Relaxed structures from a DFT study of the reaction SiH3CH3* → CH3* + SiH3* on Si-terminated CoSi2(111) precovered with 6.3 CH2CHCH2 per nm²

They can include metastable forms and reference structures, such as a clean host or a free molecule. Learned potentials proposed many of the starting structures, and made any amorphous part.

A slab (C21Co36H35Si72), relaxed in rev-vdW-DF2 with the first 54 atoms held:
164
Lattice="11.3475 0 0 -5.6737 9.8272 0 0 0 32.5" pbc="T T F"
Si 0 2.184 6
Si 3.783 2.184 6
Si 7.565 2.184 6
Si -1.891 5.46 6
Si 1.891 5.46 6
Si 5.674 5.46 6
Si -3.782 8.735 6
Si 0 8.735 6
Si 3.783 8.735 6
Co 1.891 1.092 6.772
Co 5.674 1.092 6.772
Co 9.456 1.092 6.772
Co 0 4.368 6.772
Co 3.783 4.368 6.772
Co 7.565 4.368 6.772
Co -1.891 7.643 6.772
Co 1.891 7.643 6.772
Co 5.674 7.643 6.772
Si 0 0 7.544
Si 3.783 0 7.544
Si 7.565 0 7.544
Si -1.891 3.276 7.544
Si 1.891 3.276 7.544
Si 5.674 3.276 7.544
Si -3.783 6.552 7.544
Si 0 6.552 7.544
Si 3.783 6.552 7.544
Si 1.891 1.092 9.088
Si 5.674 1.092 9.088
Si 9.456 1.092 9.088
Si 0 4.368 9.088
Si 3.783 4.368 9.088
Si 7.565 4.368 9.088
Si -1.891 7.643 9.088
Si 1.891 7.643 9.088
Si 5.674 7.643 9.088
Co 0 0 9.861
Co 3.783 0 9.861
Co 7.565 0 9.861
Co -1.891 3.276 9.861
Co 1.891 3.276 9.861
Co 5.674 3.276 9.861
Co -3.783 6.552 9.861
Co 0 6.552 9.861
Co 3.783 6.552 9.861
Si 0 2.184 10.633
Si 3.783 2.184 10.633
Si 7.565 2.184 10.633
Si -1.891 5.46 10.633
Si 1.891 5.46 10.633
Si 5.674 5.46 10.633
Si -3.782 8.735 10.633
Si 0 8.735 10.633
Si 3.783 8.735 10.633
Si 1.913 3.263 12.129
Si 0.006 6.535 12.118
Si -1.909 9.806 12.136
Si 7.578 0.018 12.162
Si 9.402 3.21 12.169
Si 5.731 3.253 12.185
Si 7.514 6.499 12.158
Si 3.793 6.556 12.17
Si 5.629 9.792 12.164
Co -0.003 2.153 12.889
Co -1.931 5.413 12.864
Co 3.771 2.147 13.008
Co 1.866 5.437 13.005
Co -3.846 8.687 12.989
Co -0.044 8.695 12.988
Co 5.673 5.416 13.105
Co 7.605 2.147 13.237
Co 3.749 8.796 13.152
Si -0.044 4.332 13.437
Si 1.857 1.079 13.515
Si 3.76 4.338 13.541
Si -1.926 7.58 13.47
Si 1.871 7.625 13.526
Si 5.659 1.059 13.551
Si 5.624 7.62 13.619
Si 9.578 1.187 13.841
Si 7.638 4.38 13.771
Si 0.418 2.445 15.202
Si -1.468 5.667 15.156
Si -3.13 9.054 15.182
Si 4.351 2.49 15.329
Si 2.477 5.787 15.303
Si 0.555 8.995 15.259
Si 6.265 5.775 15.421
Si 4.361 9.145 15.447
Co 0.567 4.699 15.517
Si 8.143 2.485 15.566
Co -1.285 7.872 15.581
Co 2.518 7.987 15.623
Co 2.441 1.421 15.654
Co 6.234 1.36 15.675
Co 4.358 4.688 15.655
Co 6.302 8.027 15.727
Co 8.102 4.656 16.133
Si 0.703 0.311 16.523
Co 10.041 1.448 16.47
Si 4.341 0.261 16.63
Si 2.392 3.576 16.566
Si 0.596 6.814 16.602
Si -3.149 6.975 16.603
Si 7.969 0.199 16.674
Si -1.134 3.751 16.74
Si 4.38 6.897 16.66
Si 6.15 3.551 16.756
C -2.875 5.033 18.159
H -0.845 5.684 18.209
C -1.402 4.749 18.335
H 2.064 7.421 18.336
C 9.555 0.602 18.449
C -3.255 6.474 18.423
C 9.977 1.933 18.527
H 5.523 2.083 18.506
C 2.047 3.668 18.463
H 1.145 4.303 18.495
C 1.008 7.178 18.51
H -2.77 9.519 18.498
C -1.664 9.588 18.506
C 8.103 0.296 18.553
C 5.623 3.177 18.595
C 4.448 6.516 18.578
H 0.491 8.141 18.618
H -1.297 8.556 18.553
H 4.59 9.613 18.598
H 4.602 3.574 18.659
H 7.85 4.327 18.711
H 3.564 5.867 18.684
H 5.321 5.854 18.664
H 7.046 6.577 18.722
H 1.68 1.498 18.802
H 9.193 2.628 18.834
H 7.524 1.141 18.943
H -0.379 2.173 18.907
H 2.833 4.278 18.932
H 2.186 9.225 19.119
H -2.618 6.997 19.152
C 1.81 2.459 19.318
H -1.122 4.332 19.313
C 4.454 0.531 19.7
C 4.429 7.521 19.674
C 0.92 6.414 19.786
H 3.968 1.494 19.854
C 6.34 3.454 19.87
H 3.459 7.985 19.87
H 7.276 2.907 20.04
H 1.794 5.804 20.029
H 6.44 7.446 20.404
C 5.44 7.874 20.48
C 5.342 0.139 20.623
H -0.968 7.041 20.571
H 0.191 9.01 20.585
C 1.732 2.486 20.653
C -0.054 6.46 20.706
H 4.948 4.779 20.791
C 5.887 4.226 20.867
H 1.549 1.576 21.228
H 1.865 3.412 21.22
H 5.282 8.611 21.27
H 5.57 0.787 21.471
H 0.03 5.896 21.637
H 6.448 4.336 21.796
